Calculated properties

| Compound | Space group | Case | Functional | Remark | Result |
|---|---|---|---|---|---|
| bare W(110) | - | one impact of a neutral 75 eV Ar atom, incident along the normal, aimed at a point 0.1 Å from the highest W atom, on a line that passes 0.10 Å from W at the top and 1.48 Å from W 2.1 Å below the top, slab at 0 K, depths below the host's highest atom, negative above it | r2SCAN molecular dynamics | one trajectory, not a mean | gain in potential energy (at 0.7 fs) -0.03 eV; gain in potential energy (at 4.1 fs) -0.03 eV; gain in potential energy (at 7.5 fs) 0.09 eV; gain in potential energy (at 10.9 fs) 0.95 eV; gain in potential energy (at 14.4 fs) 11.31 eV; gain in potential energy (at 18.5 fs) 62.87 eV |
| InAl3P4 | P-43m | Au on In's site, an ordered alloy | r2SCAN with HSE06 band edges | - | zero phonon line (electron capture at charge 0) 1.37 eV; relaxation energy (electron capture at charge 0) 0.18 eV; mean phonon energy (electron capture at charge 0) 38 meV; lower bound on the Huang Rhys factor (electron capture at charge 0) 4.7; classical barrier to nonradiative capture (electron capture at charge 0) 1.95 eV; emission width at 300 K (electron capture at charge 0) 0.25 eV |
| an NbOI2-type monolayer of NbOClI (Cl and I on alternate bridges, with the metals paired across Cl) | - | in a form that is antipolar, with alternate rows of cells reversed, on the polar form's lattice | r2SCAN | not checked against measurements | energy relative to the polar form 0.0 meV per 8-atom cell |
| gaseous Si(NC4H8) | - | name: (pyrrolidino)silicon | binary-encounter-Bethe (BEB) theory on G0W0 levels//ωB97X-D3(BJ) | not checked against measurements | total electron-impact ionization cross section at 50 eV 16.7 Å²; total electron-impact ionization cross section at 70 eV 17.2 Å²; total electron-impact ionization cross section at 100 eV 16.4 Å²; total electron-impact ionization cross section at 200 eV 12.7 Å²; total electron-impact ionization cross section at 500 eV 7.27 Å²; total electron-impact ionization cross section at 1000 eV 4.37 Å² |